{"formula": "amorphous GeO2 network", "case": "one H2 molecule, at one cell's bottleneck, in a ring of 7 Ge and 7 O atoms, centred 2.31 Å from the nearest atom of the undisturbed glass, closest contact H to O 2.49 Å", "xc": "r2SCAN+rVV10", "remark": "a learned potential made the glass; one of the path's saddles is unconfirmed, so the barrier may be too low", "length of the hop over the barrier [Å]": 5.7, "largest net move of an atom of the glass in the hop over the barrier [Å]": 0.0, "barrier of that single hop from its shallower side (at coarser settings) [eV]": 0.23, "barrier of that single hop from its deeper side (at coarser settings) [eV]": 0.24}
{"formula": "amorphous TiO2 network", "case": "one N2 molecule, at one cell's bottleneck, in a ring of 7 Ti and 7 O atoms, centred 1.51 Å from the nearest atom of the undisturbed glass, closest contact N to Ti 2.21 Å", "xc": "r2SCAN+rVV10", "remark": "a learned potential made the glass; bonds of the glass change; a lower path may be missing", "length of the hop over the barrier [Å]": 3.5, "largest net move of an atom of the glass in the hop over the barrier [Å]": 2.2, "barrier of that single hop from its shallower side (at coarser settings) [eV]": 0.48, "barrier of that single hop from its deeper side (at coarser settings) [eV]": 2.52}